Calculated properties

Q: What does MS0 give for Mg4Zn4S3O2SeTe2 (space group Pmm2) (remark: doubtful: it includes the strain energy of another functional's geometry)?
A: The formation energy is -1.10 eV/atom.

Q: What does PET-MAD-S 1.6 (machine-learned potential) give for Ta2Ru3Al (space group P4/mmm)?
A: The formation energy is -0.61 eV/atom.

Q: What does DFT-LDA give for Ti2VSn2S10 (space group C2/m) (remark: doubtful: it includes the strain energy of another functional's geometry)?
A: The formation energy is -0.99 eV/atom.

Task: estimate the DFT-LDA result for InAlS2 (space group Pnma).
Answer: formation energy -0.81 eV/atom

Q: What does PET-OMat-S (machine-learned potential) give for SrCa2Ga9 (space group R-3m)?
A: The formation energy is -0.36 eV/atom.

Task: estimate the AM05 result for La8AsP3Se4 (space group C2) (remark: doubtful: it includes the strain energy of another functional's geometry).
Answer: formation energy -1.85 eV/atom

Task: estimate the r2SCAN+SOC result for WMoGe4 (space group Cmmm).
Answer: formation energy 0.02 eV/atom

Q: What does r²SCAN give for Ba3Zn2Sn3Pb (space group Cm)?
A: The formation energy is -0.64 eV/atom.

Q: What does BEEF-vdW give for Y3ZnN (space group Cmcm) (remark: doubtful: it includes the strain energy of another functional's geometry)?
A: The formation energy is -0.80 eV/atom.

Task: estimate the AM05 result for Mg3CuAl3Ge2 (space group P-62m) (remark: doubtful: it includes the strain energy of another functional's geometry).
Answer: formation energy -0.16 eV/atom

Task: estimate the r²SCAN result for CsRbK2Na4Se4 (space group I4mm).
Answer: formation energy -1.30 eV/atom

Q: What does r2SCAN-L give for Hf3S3Se2Te (space group Cm) (remark: doubtful: it includes the strain energy of another functional's geometry)?
A: The formation energy is -1.54 eV/atom.

Task: estimate the r²SCAN result for Y6BiSe5 (space group C2/m).
Answer: formation energy -1.86 eV/atom

Q: What does r²SCAN give for Cs6AlSb3 (space group P21/m)?
A: The formation energy is -0.61 eV/atom.

Task: estimate the GGA-PBEsol result for Ti5MnRh4 (space group P4/mmm).
Answer: formation energy -0.70 eV/atom

Q: What does RPA@r2SCAN give for RbKMn2F6 (space group I-42m) (remark: not the ground state; doubtful: it includes the strain energy of another functional's geometry)?
A: The formation energy is -3.01 eV/atom.

Q: What does DFT-LDA give for Sr2ZnGe2OS6 (space group P-421m) (remark: doubtful: it includes the strain energy of another functional's geometry)?
A: The formation energy is -1.38 eV/atom.

Q: What does PET-OMAD-S (machine-learned potential) give for Ag2ClBr (space group I-42d)?
A: The formation energy is -0.38 eV/atom.

Q: What does SevenNet-0 (machine-learned potential) give for PtPdNi2 (space group R-3m)?
A: The formation energy is 0.02 eV/atom.

Q: What does r²SCAN give for CaZnSi2N4 (space group I-4)?
A: The formation energy is -1.07 eV/atom.

Task: estimate the r2SCAN+rVV10 result for a sheet of TaMo3Se8 (space group Pm) (layer count 1).
Answer: formation energy -0.71 eV/atom

Task: estimate the r2SCAN+D3(BJ)-ATM result for Pt2PTe3 (space group P-3m1).
Answer: formation energy -0.34 eV/atom

Q: What does SCAN give for AlGa3S4F4 (space group P3m1) (remark: doubtful: it includes the strain energy of another functional's geometry)?
A: The formation energy is -1.75 eV/atom.

Q: What does HSE give for La3CuGeS7 (space group P63)?
A: The formation energy is -1.76 eV/atom.

Q: What does BEEF-vdW give for In4GaTe4Se (space group Imm2) (remark: doubtful: it includes the strain energy of another functional's geometry)?
A: The formation energy is -0.26 eV/atom.

Q: What does GGA-PBEsol give for LaFe2PN (space group Cmcm)?
A: The formation energy is -0.97 eV/atom.

Q: What does WC give for V8Ga4BC3 (space group R3m) (remark: doubtful: it includes the strain energy of another functional's geometry)?
A: The formation energy is -0.54 eV/atom.

Task: estimate the r²SCAN result for Zn2SnGeAs4 (space group I-4).
Answer: formation energy -0.24 eV/atom

Q: What does PET-OMat-S (machine-learned potential) give for Ba2Y2AgAuTe6 (space group Amm2)?
A: The formation energy is -1.26 eV/atom.

Task: estimate the optB86b-vdW result for KIrS2 (space group R3m) (remark: doubtful: it includes the strain energy of another functional's geometry).
Answer: formation energy -0.84 eV/atom

Q: What does r2SCAN+rVV10 give for Y7Ni2Se2 (space group Imm2) (remark: doubtful: it includes the strain energy of another functional's geometry)?
A: The formation energy is -0.90 eV/atom.

Task: estimate the MACE-MPA-0 (machine-learned potential) result for Sr2Pd3Au3Ga2 (space group C2/m).
Answer: formation energy -0.60 eV/atom